Simulation summary

a-SiO2 (4.1 OH/nm²), MoO2Cl2 adsorbed on a full inhibitor layer of pinacolborane (bound by HBpin + H* → BC6H12O2* + H2; 2.8 per nm²), less one molecule per cell,, surface cell area 1.45 nm² by transition-state theory on HSE06-D3(BJ)//r²SCAN+rVV10 (remark: not checked against measurements; one patch of a glass that a learned potential made; the slab has a lower form; with estimated vibrations) → Arrhenius desorption activation energy of the intact molecule at 400 °C 0.62 eV, log10 of the molecular desorption rate constant in s⁻¹ at 250 °C 10.4, log10 of the molecular desorption rate constant in s⁻¹ at 400 °C 11.8, log10 of the molecular desorption rate constant in s⁻¹ at 550 °C 12.6